## ordered MoS$_{1.5}$Se$_{0.5}$, two-dimensional crystal
RPBE results
remark: doubtful
ionization potential: 5.87 eV

## TaAl [P4/mmm], (110) surface, 9.9 Å film
PBE results
average DOS within approximately ±0.2 eV of the Fermi level: 0.566 states/eV per atom